DFT results

[GGA-PBE] Mo7WN8 (P3m1, no. 156), (0001) biaxial strain, ε = -3%: strain normal to the (0001) plane = 1.946 %
[GGA-PBEsol] Sn3Ge6Si (R3m, no. 160), (0001) biaxial strain, ε = +1%: strain normal to the (0001) plane = -0.450 %
[GGA-PBE] AlGa2Sc3N6 (P3m1, no. 156), (0001) biaxial strain, ε = +3%: strain normal to the (0001) plane = -3.621 %
[GGA-PBE] BiGaO4 (P3_121, no. 152), (0001) biaxial strain, ε = -3%: strain normal to the (0001) plane = 1.615 %
[GGA-PBEsol] Ga8P7As (R3, no. 146), (0001) biaxial strain, ε = +1%: strain normal to the (0001) plane = -0.514 %
[r²SCAN] PbV3 (P6_3/mmc, no. 194), (0001) biaxial strain, ε = -0.5%: strain normal to the (0001) plane = 0.364 %
[PBE+D3(BJ)] Janus SnSSe (P3m1, no. 156), (0001) biaxial strain, ε = -0.5%: strain normal to the (0001) plane = 0.473 %
[GGA-PBE] Ni3IrSi8 (R-3m, no. 166), (0001) biaxial strain, ε = +2.4%: strain normal to the (0001) plane = -1.493 %
[GGA-PBEsol] SnZn2GeO6 (R3, no. 146), (0001) biaxial strain, ε = +1.6%: strain normal to the (0001) plane = -1.409 %
[GGA-PBEsol] Ga2BAl3N6 (P31m, no. 157), (0001) biaxial strain, ε = -1%: strain normal to the (0001) plane = 0.501 %
[GGA-PBE] Ga2NP (P3m1), -3% biaxial strain in the (0001) plane: strain normal to the (0001) plane = 1.428 %
[GGA-PBEsol] Zn6MgO7 (R3m, no. 160), (0001) biaxial strain, ε = +1%: strain normal to the (0001) plane = -0.838 %
[PBE+D3(BJ)] Sn4SSe5Te2 (P3m1, no. 156), (0001) biaxial strain, ε = +2%: strain normal to the (0001) plane = -2.329 %
[GGA-PBEsol] silver aluminate (AgAlO2) (P6_3/mmc, no. 194), (0001) biaxial strain, ε = +0.5%: strain normal to the (0001) plane = -0.148 %
[GGA-PBE] Mo4ZrHfN6 (R3, no. 146), (0001) biaxial strain, ε = -1.6%: strain normal to the (0001) plane = 0.783 %
[GGA-PBEsol] MoZrN2 (P-6m2, no. 187), (0001) biaxial strain, ε = +0.75%: strain normal to the (0001) plane = -0.419 %